DFT results

Q: What does PBEsol give for Nb-doped Cu(111)/bcc Ta(110) coincidence interface (one solute atom per 0.78 nm², matched at 14:10 surface cells, rotated by 10.2°, Ta strained by 3.1% and -2.7%) (remark: the same calculation in r2SCAN missed its lab check; an idealized interface, with no sites tried inside the Ta; the conductor would break within itself first)?
A: The Rice-Wang ΔW_sep per solute, solute retained on the cleaved Ta surface (< 0 embrittling) is 1.11 eV.

Q: What does HSE06 give for the N–Ga complex (N_As–Ga_As) in cubic gallium(III) arsenide (charge -1, spin 1/2, about C1 symmetry, nucleus: As with 4 Ga at 2.44 to 2.59 Å, 3.81 Å from the atom with the most spin) (remark: the isotropic part lacks core polarization; in a test radical the isotropic part was over 25% off the all-electron value)?
A: The ⁷⁵As principal hyperfine coupling constant of smallest magnitude is 48.9 MHz, the ⁷⁵As A-tensor principal value (second largest in magnitude) is 50.7 MHz and the largest-magnitude principal value of the ⁷⁵As hyperfine tensor is 94.7 MHz.

Q: What does harmonic transition-state theory on optB88-vdW//rev-vdW-DF2 give for the reaction TiCp2* + H* → Ti(Cp)* + CpH* on Si/Ti-terminated C54-TiSi2(131) (axes a < b < c) (remark: the same calculation in rev-vdW-DF2 missed its lab check on barriers; only an estimate, as no saddle converged)?
A: The 300 °C reverse rate constant per site at unit coverages, log10(k/s⁻¹) is 2.7.

Task: estimate the PBEsol ΔSCF on r²SCAN+rVV10 geometries result for a C atom (in CH3; bonded to 3 H, and to 3 Cu of the surface) of the adsorbed product of the step AlMe2(OiPr) → AlMe(OiPr)* + Me* on uncovered (111) face of copper (coverage 1.14 per nm²) (remark: its lab check passed, but had no case like this; the product may have lower forms).
Answer: C 1s binding energy (referenced to the Fermi level, calibrated to one measured line) 283.81 eV